Computed values

The reaction Si3H8(g) → Si2H5* + SiH3* (dissociative adsorption; Si2H5 goes to the Si atom and SiH3 to the Ge atom) at neighbouring atoms of two dimers in one row (bare Si and bare Ge) on Si(001)-(2×1):H surface, apart from the reacting sites (2.36 nm² simulation cell) was studied in r²SCAN+rVV10, where its ZPE correction to the activation barrier, relative to the adsorbed state equals 0.01 eV, its zero-point vibrational energy (ZPVE) correction to the TS energy, relative to the separated reactants equals 0.02 eV, its zero-point energy correction to the adsorption energy before reaction equals 0.02 eV and its difference in zero-point energy between the product and the separated reactants (product minus reactants) equals 0.06 eV.

Within r²SCAN+rVV10, rock salt Al0.75Sc0.25N with La on 4.17% of the cation sites (stress-free, one quasi-random Al34Sc12La2N48 cell) is found to have an effective CN of Al of 5.6, a mean interatomic distance from Al to its bonded neighbors of 2.059 angstrom, an effective CN of Sc of 5.8, a mean interatomic distance from Sc to its bonded neighbors of 2.175 angstrom, an effective CN of La of 5.9 and a mean interatomic distance from La to its bonded neighbors of 2.327 angstrom.

Within r2SCAN, a boron interstitial (Bᵢ) in hexagonal TaN (No. 187) (B on the N site with the host atom pushed off it, p(B₂H₆) = p(H₂) = 1 bar, assuming no compound formation) (remark: not checked against measurements) is found to have a log10 of the boron solubility (atoms per host atom) at 100 °C of -68.6, a log10 of the boron solubility (atoms per host atom) at 400 °C of -35.6 and a log10 of the boron solubility (atoms per host atom) at 800 °C of -20.2.

a free-standing (001) film of 6 cation layers cut from polar orthorhombic (Pca21) Hf0.5Zr0.5O2 (polar axis c, Hf and Zr in alternate planes, 1×2 cell, with 2 × (OH⁻ added on the positive face and H⁺ added on the negative face), doped with 1 La for Hf and 1 interstitial H per 53 Å² cell, dopants in the outermost cation layer at the polarization's negative face) was studied in r²SCAN+rVV10 (remark: not checked against measurements; sensitive to the arrangement of H), where its doping-induced change in the vacuum level difference (positive polar surface minus negative polar surface) equals 0.49 eV.

Within HSE06 ΔSCF on r²SCAN+rVV10 geometries, a surface In atom (bonded to 4 O, and to Cl of the adsorbate; 1.0 Å below the adsorbate-free surface's top heavy atom) beside intact adsorbed InCl3 on bare a-InGaZnO₄ (θ = 0.86 nm⁻²) (remark: its lab check passed, but had no case like this; one small patch, and a learned potential made the glass) is found to have an In 3d5/2 chemical shift referenced to the substrate's own In 3d5/2 line of 0.01 eV.

Within ωB97X-D3(BJ), the gas-phase oxygen transfer MoO3 + CO → MoO2 + CO2 is found to have a transition-state entropy at 298 K and 1 bar (relative to the separated reactants, singlet path) of -147.9 J/(mol K) and a zero-point contribution to the transition-state enthalpy (relative to the separated reactants, singlet path) of 6.6 kJ/mol.

The reaction O(surface) + 2 HF(g) → 2 F(surface) + H2O(g) on rearranged F-bearing amorphous HfO₂ surface in which 2.5 O atoms per nm² have each been replaced by 2 F (in-plane supercell area: 1.20 nm2) was studied in (RPA+rSE)@PBEsol//r²SCAN+rVV10 (remark: not checked against measurements; a rebuilt layer, which a real surface needn't reach; one patch of a glass that a learned potential made; rSE may overbind here; the slab may be too thin), where its mean reaction energy between zero coverage and this coverage equals -1.66 eV.

the (3̄11) interface between twin-related β-Ga₂O₃ domains was studied in PBEsol (remark: not checked against measurements), where its separation energy equals 2.34 J/m².

Within r²SCAN ΔSCF on r²SCAN+rVV10 geometries, a C atom (in a molecule with no bond to the surface; bonded to 3 H and Si; one of 3 alike) of intact adsorbed SiMe3Cl on SiO₂ (amorphous, 4.1 surface OH per nm²) (θ = 0.69 nm⁻²) (remark: not checked against measurements; one small patch, and a learned potential made the glass; the surface is metastable, as it has a lower form) is found to have a ΔBE(C 1s) vs. C bonded to 3 H and 1 Si in Me3SiCl(g) of -0.66 eV, an initial-state part of the C 1s shift (relative to C bonded to 3 H and Si in gaseous SiMe3Cl) of 0.25 eV and a final-state (screening) part of the C 1s shift (relative to C bonded to 3 H and Si in gaseous SiMe3Cl) of -0.91 eV.

the gas-phase DEA pathway of Ir(SiH₃)(CO) with Ir(CO)⁻ as the ionic fragment and SiH₃ as the neutral fragment was studied in ωB97M-V//ωB97X-D3(BJ) (remark: not checked against measurements), where its thermochemical threshold at 0 K equals 1.82 eV.

Within optB88-vdW//rev-vdW-DF2, surface-bound SiH₂Cl₂ on silicon-terminated C54-TiSi₂(111) (remark: the same calculation in rev-vdW-DF2 missed its lab check; some starts fell apart, so it may be short-lived) is found to have a chemisorption or physisorption energy (negative if bound) of -0.42 eV and a formation energy w.r.t. HCl(g) + SiH₄(g) + H₂(g) of -2.06 eV.

Within PBEsol, Si (Fd-3m) (in tension along [100], other stresses relaxed) (remark: the same calculation in r2SCAN missed its lab check) is found to have an ideal tensile strength σ_ideal at the first Cauchy stress maximum of 25.7 GPa.

Within r²SCAN ΔSCF on r²SCAN+rVV10 geometries, a C atom (in C3H9Si; bonded to 3 H and Si; one of 3 alike) of reacted SiMe3Cl (split into C3H9Si (on O) and Cl (on Ti)) on bare TiO₂ anatase (101) surface (θ = 0.86 nm⁻²) (remark: not checked against measurements; other products may be lower) is found to have a ΔBE(C 1s) vs. C bonded to 3 H and 1 Si in Me3SiCl(g) of -0.84 eV, an initial-state part of the C 1s shift (relative to C bonded to 3 H and Si in gaseous SiMe3Cl) of 0.42 eV and a final-state (screening) part of the C 1s shift (relative to C bonded to 3 H and Si in gaseous SiMe3Cl) of -1.26 eV.

Ti on Mo's site in free-standing monolayer 2H-MoTe2 was studied in HSE06 (remark: such sites, shapes and spins missed their lab check), where its distance from Ti to the nearest Te atom, charge state q = +1 equals 2.74 angstrom, its Bader net charge on titanium in charge state +1 equals 1.45 e, its distance from Ti to the nearest Te atom, charge state q = 0 equals 2.72 angstrom, its Bader net charge on titanium in charge state 0 equals 1.44 e, its spin magnetic moment per supercell, charge state -1 equals 1 Bohr magnetons and its distance from Ti to the nearest Te atom, charge state q = -1 equals 2.70 angstrom.

H2 adsorbed on Pt(111) was studied in r²SCAN+rVV10//rev-vdW-DF2 (remark: the same calculation in rev-vdW-DF2 missed its lab check on binding energies), where its harmonic ΔG_ads at 200 °C, 10 Pa equals 0.62 eV, its harmonic ΔG_ads at 300 °C, 10 Pa equals 0.76 eV and its harmonic ΔG_ads at 400 °C, 10 Pa equals 0.89 eV.

Within rev-vdW-DF2, the reaction Ru(acac)2(CO)2* → Ru(CH3C(O)CHC(CH2)O)(acac)(CO)2* + H* on Ru(0001) precovered with 1.9 acac per nm² (1.59 nm² cell, acac: acetylacetonate) (remark: this method missed its lab check on clean surfaces' barriers) is found to have an activation barrier relative to the adsorbed reactant of 0.22 eV and a difference in gas-referenced transition-state energy between the covered and clean surfaces (covered − clean) of 0.85 eV.